Simulation summary

transition-state theory on optB88-vdW//r2SCAN+rVV10 predicts that the reaction [C8H17S]* + MoCl5 → Cl* + [C8H17S]MoCl4 at a full inhibitor layer of 1-octanethiol (bound by OctSH → C8H17S* + ½ H2; 6.1 per nm²) on W(110) (clean surface) (A = 1.48 nm², P = 10 Pa) (remark: not checked against measurements; a higher saddle may lie on the way; from a constrained structure, not a true saddle; the adsorbed precursor is ionized, so this holds only at about one per cell; the top may be a constrained point on the way into the layer; with estimated vibrations) has an Arrhenius activation energy referenced to the adsorbed state at 400 °C of 3.36 eV and a base-10 logarithm of the unimolecular rate constant from the adsorbed state in s⁻¹ at 400 °C of -13.8.
optB88-vdW//r2SCAN+rVV10 gives the reaction Ru(EtCp)2 → C14H17Ru* + H* (by C-H scission; Ru(EtCp)2 = bis(ethylcyclopentadienyl)ruthenium) on Ru(10-10) (clean surface) (0.92 nm² surface unit cell) (remark: not checked against measurements; its electronic state is in doubt; r2SCAN+rVV10's magnetism here may be an artefact) a ΔE, separated reactants → adsorbed products of -3.75 eV.
optB88-vdW//r2SCAN+rVV10 gives the reaction [C6H6N]* + HfCl4 → Cl* + [C6H6N]HfCl3* at a full inhibitor layer of aniline (bound by aniline → C6H6N* + ½ H2; 3.7 per nm²) on bare Cu(110) (1.08 nm² cell) (remark: not checked against measurements; the top may be a constrained point on the way into the layer) a transition-state energy referenced to the reactants at infinite separation of 0.03 eV and a reaction barrier from the adsorbed state of 0.70 eV.
transition-state theory on optB88-vdW//r2SCAN+rVV10 gives the reaction MoCl5 → MoCl4* + Cl* at a full inhibitor layer of butanethiol (bound by BuSH → C4H9S* + ½ H2; 7.0 per nm²), less one molecule per cell, on bare Rh(111) (0.99 nm² cell, gas at 10 Pa) (remark: not checked against measurements; an inhibitor lifts off the surface, over an unknown barrier; each molecule is taken to wait as the bound ion; from a constrained structure, not a true saddle; includes a rearrangement of the surface; its electronic state is in doubt; r2SCAN+rVV10's magnetism here may be an artefact; the adsorbed precursor is ionized, so this holds only at about one per cell; the inhibitors move aside, over an unknown barrier; the reference layer relaxed to a lower form; the top may be a constrained point on the way into the layer; with estimated vibrations) an Arrhenius activation energy referenced to the adsorbed state at 400 °C of 3.87 eV and a base-10 logarithm of the unimolecular rate constant from the adsorbed state in s⁻¹ at 400 °C of -16.8.
transition-state theory on optB88-vdW//r2SCAN+rVV10 predicts that the reaction Mo(PhEt)2 → C16H19Mo* + H* (by C-H scission; Mo(PhEt)2 = bis(ethylbenzene)molybdenum) on bare Co(0001) (1.47 nm² cell, gas at 10 Pa) (remark: r2SCAN+rVV10 missed its lab check on sticking probabilities; a higher saddle may lie on the way; a lower path may exist; with estimated vibrations) has a decadic logarithm of the reverse reaction rate constant, k in s⁻¹, at 250 °C of 5.0.
rev-vdW-DF2//r2SCAN+rVV10 gives the reaction Cl* + Hf(MeCp)2Me(OMe) → Me* + Hf(MeCp)2Cl(OMe) (Hf(MeCp)2Me(OMe) = methoxo(methyl)bis(methylcyclopentadienyl)hafnium) on Cl-covered α-cristobalite SiO2(101) (Cl coverage 4.9 nm⁻²) (1.63 nm² surface unit cell) (remark: r2SCAN+rVV10 missed its lab check on barriers; a higher saddle may lie on the way) a reaction barrier from the adsorbed state of 1.06 eV and a transition-state energy referenced to the reactants at infinite separation of 0.48 eV.
HSE06-D3(BJ)//r2SCAN+rVV10 gives HfCl4 adsorbed on a full inhibitor layer of butanethiol (bound by BuSH + OH* → C4H9S* + H2O; 5.5 per nm²) on hydroxylated wz-ZnO(0001) slab with a bridging OH surface density of 5.6 nm⁻² (1.44 nm² surface unit cell) (remark: not checked against measurements; the polar slab has an unscreened field) an E_ads of the molecule (negative = bound) of -0.40 eV.
transition-state theory on rev-vdW-DF2//r2SCAN+rVV10 gives the reaction Ru(EtCp)(NC4H4) → Ru(EtCp)* + NC4H4* (Ru(EtCp)(NC4H4) = (ethylcyclopentadienyl)(pyrrolyl)ruthenium) at a full inhibitor layer of acetic acid (bound by AcOH → C2H3O2* + ½ H2; 5.6 per nm²) on TiN(100) (clean surface) (A = 1.78 nm², P = 10 Pa) (remark: not checked against measurements; a surface atom is drawn up, over an unknown barrier; from a constrained structure, not a true saddle; its electronic state is in doubt; the final products' energy is unknown; the inhibitors move aside, over an unknown barrier; with estimated vibrations) a log10(net TOF / s⁻¹) at 150 °C, without competing reactions of -69.1, a log10(net TOF / s⁻¹) at 250 °C, without competing reactions of -56.2 and a log10(net TOF / s⁻¹) at 350 °C, without competing reactions of -47.3.
transition-state theory on r2SCAN+rVV10 predicts that the reaction Ru(tmm)(CO)3 → C7H5O3Ru* + H* (by C-H scission; Ru(tmm)(CO)3 = tricarbonyl(trimethylenemethane)ruthenium) at a full inhibitor layer of butylphosphonic acid (bound by BuPO3H2 → PC4H10O3* + ½ H2; 4.8 per nm²), less one molecule per cell, on bare Pt(111) (1.67 nm² cell, gas at 10 Pa) (remark: not checked against measurements; an unconfirmed saddle; the reference layer relaxed to a lower form; with estimated vibrations) has a log10(net TOF / s⁻¹) at 150 °C, without competing reactions of -6.6, a log10(net TOF / s⁻¹) at 250 °C, without competing reactions of -5.7 and a log10(net TOF / s⁻¹) at 350 °C, without competing reactions of -5.1.
optB88-vdW//r2SCAN+rVV10 gives the reaction O-H* + MoCl5 → O-MoCl4* + HCl at a full inhibitor layer of aniline (bound by aniline + OH* → C6H6N* + H2O; 3.3 per nm²), less one molecule per cell, on hydroxylated hexagonal La2O3(0001), with 10.0 OH per nm² (1.20 nm² cell) (remark: not checked against measurements; other bonds change too; the slab has a lower form; the surface has many forms, and lower ones may exist) a net reaction energy with reactants and products at infinite separation of -1.82 eV.
transition-state theory on rev-vdW-DF2//r2SCAN+rVV10 gives the reaction HfCp(NMe2)3 → C11H22HfN3* + H* (by C-H scission; HfCp(NMe2)3 = (cyclopentadienyl)tris(dimethylamido)hafnium) on TiC(100) (clean surface) (A = 1.21 nm², P = 10 Pa) (remark: this method missed its lab check on sticking probabilities; with estimated vibrations) a base-10 logarithm of the unimolecular rate constant from the adsorbed state in s⁻¹ at 250 °C of 2.9.
transition-state theory on rev-vdW-DF2//r2SCAN+rVV10 predicts that the reaction Ru(cymene)(chd) → C16H21Ru* + H* (by C-H scission, and then H2O leaves to the gas, taking the surface's OH with it; Ru(cymene)(chd) = (1,3-cyclohexadiene)(p-cymene)ruthenium) on (0001) surface of wurtzite CoO bearing 5.7 bridging OH groups per square nanometre, representing cobalt native oxide (A = 1.40 nm², P = 10 Pa) (remark: this method missed its lab check on sticking probabilities; a lower path may exist; this method nearly closes the oxide's gap; with estimated vibrations) has an Arrhenius activation energy referenced to the adsorbed state at 250 °C of 1.15 eV, a base-10 logarithm of the unimolecular rate constant from the adsorbed state in s⁻¹ at 250 °C of 1.1, a decadic logarithm of the reverse reaction rate constant, k in s⁻¹, at 250 °C of 7.8 and a log10 of the reaction probability per surface collision at 250 °C of -9.4.
transition-state theory on optB88-vdW//r2SCAN+rVV10 gives the reaction O-H* + hexyne → O-(hexyne·H)* (with one of the surface's O pulled off it and onto the C; hexyne = 3-hexyne) on OH-covered Cu2O(100) (5.6 bridging OH per nm²), a model for native Cu oxide (A = 1.43 nm², P = 10 Pa) (remark: r2SCAN+rVV10 missed its lab check on sticking probabilities; a lower path may exist) a log10(net TOF / s⁻¹) at 150 °C, without competing reactions of -8.7, a log10(net TOF / s⁻¹) at 250 °C, without competing reactions of -7.4, a log10(net TOF / s⁻¹) at 350 °C, without competing reactions of -6.4 and a log10(net TOF / s⁻¹) at 450 °C, without competing reactions of -5.9.
HSE06-D3(BJ)//r2SCAN+rVV10 predicts that the reaction Hf(NMe2)4 → HfC8H24N4(H)* (in which the surface's O-H bond parts, with what it took from the surface in brackets; Hf(NMe2)4 = tetrakis(dimethylamido)hafnium) at a full inhibitor layer of butanoic acid (bound by nPrCOOH + OH* → C4H7O2* + H2O; 5.0 per nm²) on a-HfO2 with a surface OH coverage of 6.7 per nm² (1.19 nm² surface unit cell) (remark: not checked against measurements; a product has no bond to the surface, and might desorb; a surface atom is drawn up, over an unknown barrier; one patch of a glass that a learned potential made) has a ΔE, separated reactants → adsorbed products of 2.62 eV.
optB88-vdW//r2SCAN+rVV10 gives the reaction MoCl5 → MoCl4* + Cl* at a full inhibitor layer of phenylphosphonic acid (bound by PhPO3H2 → PC6H6O3* + ½ H2; 2.0 per nm²) on Mo(110) (clean surface) (1.54 nm² surface unit cell) (remark: not checked against measurements; other bonds change too; the inhibitors move aside, over an unknown barrier) a ΔE, separated reactants → adsorbed products of -3.35 eV.
rev-vdW-DF2//r2SCAN+rVV10 gives the reaction Ru(EtCp)* + H2 → RuH* + EtCpH on β-Si3N4(0001) with 6.0 OH and 6.0 NH per nm², carrying the product of O-H* + Ru(EtCp)(dmpd) → O-Ru(EtCp)* + Hdmpd (1.50 nm² cell) (remark: not checked against measurements; a lower path may exist; includes a rearrangement of the surface; the reference surface relaxed to a lower form; the slab has a lower form) a reaction barrier from the adsorbed state of 1.46 eV.